Simulation summary

Formula	Symmetry	Method	Remark	Highest zone-center phonon frequency [cm⁻¹]
As$_{2}$Te$_{2}$Se	R-3m, rhombohedral	r2SCAN+D4	without LO-TO splitting	224
Ti$_{2}$Si$_{2}$O$_{7}$	C2/m, monoclinic	r2SCAN+rVV10	without LO-TO splitting	1188
scheelite-type LaAsO$_{4}$	-	r2SCANh	without LO-TO splitting	850
RbNbO(P$_{2}$O$_{7}$)	P2$_{1}$/c, monoclinic	r2SCAN	without LO-TO splitting	1288
Tm$_{3}$Al$_{5}$O$_{12}$ garnet	-	HSE06+D3	without LO-TO splitting	909
Sc$_{2}$GeTe$_{4}$	R-3m, rhombohedral	r2SCANh	without LO-TO splitting	251
Zn$_{3}$Al$_{2}$Te$_{6}$	R3, rhombohedral	HSEsol	without LO-TO splitting	324
Sr6BiAl(BO3)6	R-3	r2SCAN	without LO-TO splitting	1342
LaCoTeO$_{6}$	P-31c, trigonal	r2SCAN+U	without LO-TO splitting	731
ZnIn$_{2}$SnO$_{6}$	R3, rhombohedral	r2SCANh	without LO-TO splitting	652
LaPaSe$_{4}$	R-3m, rhombohedral	r2SCANh	without LO-TO splitting	199
Ag$_{2}$CdSiS$_{4}$	I-42m, tetragonal	r2SCANh	without LO-TO splitting	514
ordered Mg$_{0.25}$Hg$_{0.25}$Cd$_{0.5}$Se	I-42m, tetragonal	HSEsol	without LO-TO splitting	286
pseudowollastonite-type SrSiO$_{3}$	-	r2SCAN	without LO-TO splitting	1148
BaGa$_{2}$O$_{4}$	P6$_{3}$, hexagonal	r2SCANh	without LO-TO splitting	819
KGe$_{2}$V$_{3}$O$_{9}$	P6$_{3}$/mmc, hexagonal	r2SCAN+U	without LO-TO splitting	1019